Simulation summary

Formula; Symmetry; Case; Method; Remark; Result
O vacancy in amorphous In–Zn–O with a cation ratio In:Zn of 2:1; -; site-averaged (3 sites), O site coordinated by 1 In + 3 Zn; hybrid DFT (HSE06); "a learned potential made the glass; not checked against measurements"; lowest single-hop barrier (charge +2, the vacancy moves) 0.73 eV
gaseous Ir(CNMe); -; name: (methyl isocyanide)iridium; ωB97X-D3(BJ); -; "zero-point energy 1.293 eV; lowest harmonic wavenumber 70 cm-1; highest harmonic wavenumber 3148 cm-1"
TiSi2; Fddd; Re_Ti center, axes labelled so that c > b > a; DFT (r2SCAN); not checked against measurements; "formation energy relative to that of Re's most stable site (extreme Ti-rich limit, where a native defect costs no energy) 0.00 eV; formation energy relative to that of Re's most stable site (extreme Si-rich limit, where a native defect costs no energy) 0.00 eV; formation energy relative to that of Re's most stable site (chemical potentials midway between their two extremes) 0.00 eV"
atomic hydrogen adsorbed on the Ru(0001) surface with 1.9 preadsorbed acetylacetonate ligands per nm²; -; 1.59 nm² cell, acac: acetylacetonate; rev-vdW-DF2; -; shortest bond from adsorbate H to surface Ru 1.90 Å
La2CCl; R-3m; relaxed using the r2SCAN functional; PBEsol + Boltzmann transport with a constant mean free path; not checked against measurements; "transverse orbital magnetoresistance Δρ/ρ (averaged over three axes, with field times mean free path at 100 T nm) 0.30 %; transverse orbital magnetoresistance Δρ/ρ (averaged over three axes, with field times mean free path at 1000 T nm) 17 %; longitudinal orbital magnetoresistance Δρ/ρ (averaged over three axes, with field times mean free path at 100 T nm) 0.12 %; longitudinal orbital magnetoresistance Δρ/ρ (averaged over three axes, with field times mean free path at 1000 T nm) 6.0 %"
a-Al2O3 with a surface OH coverage of 7.2 per nm²; -; SiH2Cl2 adsorbed, cell footprint 1.11 nm²; optB88-vdW//r2SCAN+rVV10; "not checked against measurements; includes a surface proton's move; one patch of a glass that a learned potential made; the slab has a lower form"; molecular adsorption energy (negative if bound) -1.08 eV
Hf0.5Zr0.5O2 in space group Pca2₁ (No. 29); -; (001) growth plane, +2% biaxial strain, disorder represented by a single quasi-random Hf16Zr16O64 supercell; r2SCAN+rVV10; -; "effective coordination number of Hf 6.6; mean bond length of Hf 2.145 Å; effective coordination number of Zr 6.6; mean bond length of Zr 2.157 Å; effective coordination number of O 3.4; mean bond length of O 2.151 Å"
adlayer of EtCp on Ni/Si-terminated NiSi(010) (axes b < a < c); -; 1.73 nm² of surface per periodic cell; optB88-vdW//rev-vdW-DF2; not checked against measurements; mean formation energy per adsorbate (4.6 per nm², against CH4(g) and H2(g)) 6.57 eV
a-In-Zn-O (cation ratio In:Zn = 1:3); -; O atom (neighbours Zn at 2.04 Å (which has 4 O), Zn at 2.04 Å (5 O), In at 2.11 Å (6 O), In at 2.21 Å (6 O)), undefected host, quenched structure no. 2, broadening width 1 eV, energies corrected to reproduce the experimental peak in ZnO; r2SCAN with a full core hole; "not checked against measurements; a learned potential made the glass"; "peak cross-section of the O K-edge absorption (1st of 2 peaks) 0.86 Mb; peak cross-section of the O K-edge absorption (2nd of 2 peaks) 0.96 Mb"
(0001)-oriented LaF3 surface; -; reaction La* + F* + CH3COOH(g) → La(CH3COO)* + HF(g) at a top La atom (originally bonded to 9 F), simulation cell with a 1.33 nm² cross-section parallel to the surface; HSE06-D3(BJ)//r2SCAN+rVV10; not checked against measurements; reaction energy of the ligand's uptake -0.13 eV
cubic zinc-blende Al0.75Sc0.25N with Ge substituted on 6.25% of the cation sites and 2.08% of the cation sites left vacant for charge compensation; -; cell and ions relaxed to zero stress, single Al32Sc12Ge3N48 SQS cell; HSE06 on r2SCAN+rVV10 geometries; this method missed its lab check; calculated band gap (counting any defect levels) 2.99 eV
N on Sb's site in free-standing monolayer antimonene (buckled honeycomb); -; -; hybrid DFT (HSE06); such sites, shapes and spins missed their lab check; "net spin moment (charge -1) 1 μB; distance from the N atom to its nearest neighbour, Sb (charge -1) 2.14 Å; Bader charge of the N atom (charge -1) -1.44 e"
Ga in place of one Si atom in the top plane of the Si-terminated IrSi(011) surface; -; axes b < a < c; r2SCAN+rVV10 on rescaled rev-vdW-DF2 geometries; the same calculation in rev-vdW-DF2 missed its lab check on pure metals; "substitution energy (Ga taken from gaseous GaH3 minus 3/2 H2, Si returned to solid Si) -1.27 eV; segregation energy (from the like site 4.5 Å deep, negative if this site is favored) -0.67 eV"
a-InGaZnO (In:Ga:Zn = 3:1:1); -; "Ga atom (with a share of the trapped electrons; neighbours O at 1.85, 1.85, 1.89 and 1.91 Å; nearest metal In at 2.95 Å; 2.2 Å from the defect) at an O vacancy (charge 0; the missing O was bonded to 3 In and 1 Ga; nearest metals In at 2.1 Å, In at 2.1 Å, Ga at 2.2 Å, In at 2.4 Å and In at 2.6 Å)"; r2SCAN ΔSCF; "not checked against measurements; a learned potential made the glass; it may ionize in a larger cell"; core-level Ga 2p binding-energy shift (relative to its element's mean in the defect-free film) 0.42 eV
the gas-phase ion-pair formation e⁻ + In(NH2)2 → In(NH2)⁺ + NH2⁻ + e⁻; -; -; r2SCAN-D4//ωB97X-D3(BJ); not checked against measurements; thermochemical threshold energy at 0 K 8.57 eV
amorphous SiO2 (densified); -; one Xe atom, at one supercell's bottleneck, ringed by 9 Si and 9 O atoms and centred 1.83 Å from the nearest atom of the empty host, with a closest Xe–O contact of 2.68 Å; r2SCAN on r2SCAN+rVV10 geometries; "not checked against measurements; the glass is a bond-switching model"; "barrier to permeation (highest point of the easiest path through the glass, relative to the free gas) 5.97 eV; barrier to diffusion (highest point of the easiest path through the glass, relative to the lowest site) 4.36 eV"
amorphous SiBCN with 8% H (modelled as Si28B24N54C8H10); -; one Ar atom, at one cell's lowest site, centred 2.98 Å from the nearest atom of the undisturbed glass, closest contact Ar to H 2.99 Å; r2SCAN on r2SCAN+rVV10 geometries; "not checked against measurements; the glass is a bond-switching model"; solution energy (from the free gas, negative if bound) -0.05 eV
Pca2₁ Hf0.5Zr0.5O2 with 6.25% Si on the cation sites; -; (111) thin film, in-plane biaxial strain -1%, one Hf15Zr15Si2O64 quasirandom supercell, homogeneous ferroelectric switching along the Pbcm path in which O²⁻ penetrates the cation planes; DFT-PBEsol; not checked against measurements; "switching barrier 167.9 meV per formula unit; energy of the reversed state relative to the start, with the dopants left in place -3.1 meV per formula unit; spontaneous polarization (half the charge switched along c) 79.0 μC/cm²"
Σ = 3 [1-10] (771)//(113) asymmetrical tilt boundary in NaCl-type MgO; -; -; hybrid DFT (HSE06); not checked against measurements; work of separation 2.52 J/m²
ZrO2, tetragonal, S.G. P42/nmc, 6.25% of cation sites occupied by Ge; -; εxx = εyy = +3% referred to the polar phase's (111) plane, this phase's own lowest-energy orientation, one SQS realization, Zr30Ge2O64; DFT (LDA); "not checked against measurements; the tetragonal cell is distorted, and is tetragonal only on average"; mean optical permittivity 5.41
hydroxylated wurtzite ZnO(0001), with 5.6 bridging OH per nm²; -; "surface O atom (bonded to Zn, and to W of the adsorbate; 0.5 Å above the adsorbate-free surface's top heavy atom) beside the adsorbed product of the step O-H* + WF6 → O-WF5* + HF, coverage 0.92 per nm²"; r2SCAN ΔSCF on r2SCAN+rVV10 geometries; "its lab check passed, but had no case like this; the slab has an unscreened polarization field; the product may have lower forms; less sure, as electrons probably drifted into a level that the hole pulls down"; final-state (screening) part of the O 1s shift (relative to the substrate's own line) 0.32 eV
isolated slab with 2 metal-atom layers built from bulk antipolar Pbca ZrO2 in the (211) orientation; -; indexed with a = 10.1 Å, b = 5.3 Å, c = 5.1 Å, no adsorbates; r2SCAN+rVV10; "not checked against measurements; it may have no barrier to the lower form; only metastable; the k-mesh can miss a band edge"; electron affinity (from the bulk band edge, mean of both faces) 2.96 eV
Sn-site vacancy in a freestanding two-dimensional SnO monolayer; -; -; r2SCAN+rVV10 + spin-orbit coupling; such values missed their lab check; "transition level above valence band (+1/0) 0.04 eV; transition level below conduction band (+1/0) 3.37 eV; transition level relative to the vacuum level (+1/0) -5.82 eV; transition level above valence band (0/-1) 0.94 eV; transition level below conduction band (0/-1) 2.47 eV; transition level relative to the vacuum level (0/-1) -4.92 eV"
β-Si3N4(0001) with 6.0 NH2 and 6.0 NH per nm²; -; "band of the rock of CH3 bonded to C (the 2nd highest in wavenumber of 3 such; 2 modes per cell) at the reacting site after the step N-H* + Hf(NEtMe)4 → N-Hf(NEtMe)3* + HNEtMe, 1.5 nm² cell"; r2SCAN+rVV10; "such values missed their lab check in r2SCAN+rVV10; the product may have lower forms"; "harmonic wavenumber (intensity-weighted mean) 891 cm-1; harmonic wavenumber with D in place of H 729 cm-1"
rhodium interstitial in amorphous Si3N4; -; charge state q = -1, lowest-energy site per supercell, averaged over supercells; DFT (r2SCAN); "a learned potential made the glass; the guest binds to a flaw of the glass in some cells"; "Bader charge of Rh -0.65 e; net spin moment 0 μB"
clean Si(001)-2×1, calculated in a cell of four dimers; -; reaction BH3(g) → BH2* + H* (dissociative adsorption) at the two atoms of one dimer (bare Si and bare Si), cell cross-section 1.18 nm² parallel to the surface; rev-vdW-DF2//r2SCAN+rVV10; r2SCAN+rVV10 missed its lab check on barriers; "activation barrier (from the adsorbed state) 0.06 eV; transition-state energy (relative to the separated reactants) -1.89 eV; reverse barrier 0.04 eV"
Al7BN8; Cm; Y_B center, ordered alloy; DFT (r2SCAN); may be far off, from a poor partition; Bader charge of the Y atom (defect charge 0) 2.00 e
Cr(C2H3N3)(OH)(H2O)4²⁺ (aq); -; "octahedral, quartet, ligand bound by 1 ring N, protonated at ring N; ligand, in any protonation state: 1,2,4-triazole"; ωB97M-V/SMD//B3LYP-D4 with 12 explicit outer waters; -; total intrinsic atomic orbital charge on the outer waters 0.48 e
InGaZnO4 (amorphous, quench rate = 3 K/ps); -; "Zn atom (bonded to 4 O; 2.33 Å from the defect) at an O vacancy holding one H (charge +1; as H on metal; the missing O was bonded to 1 Ga and 2 Zn; nearest metals Ga at 1.5 Å, Zn at 2.0 Å, Zn at 2.6 Å, Ga at 2.9 Å and Ga at 2.9 Å)"; HSE06 on r2SCAN geometries; "such values missed their lab check; a learned potential made the glass; includes a lasting rearrangement of the glass"; quadrupole coupling C_Q of ⁶⁷Zn 20.5 MHz
dissociation of GeH2(C2H4) into GeH(C2H4) and H in the gas phase; -; -; PBE0-D3(BJ)//ωB97X-D3(BJ); not checked against measurements; bond dissociation energy at 0 K 2.77 eV
gaseous NbCl; -; -; r2SCAN-D4//PBE0-D3(BJ); -; energy of the broken-symmetry triplet relative to the quintet 58.7 kJ/mol
gas-phase conversion of WOCl4 to WO(N(CH3)2)Cl3 by SiH3N(CH3)2 with SiH3Cl as the byproduct; -; -; CCSD(T)//ωB97X-D3(BJ); not checked against measurements; reaction enthalpy at 298 K -81.6 kJ/mol